Computed values

C interstitial at the coincidence-lattice interface between C54 TiSi2(001) and N-terminated TiN(111), solute coverage of one atom per 1.38 nm², surface unit cells matched 7:19, relative rotation 4.2°, -3.1% and -3.6% strain on TiN, a < b < c setting | RPBE (remark: not checked against measurements; an idealized interface, with no sites tried inside the TiN) | segregation energy at the most stable site, relative to an interstitial site in bulk TiSi2 (negative = favourable) -1.73 eV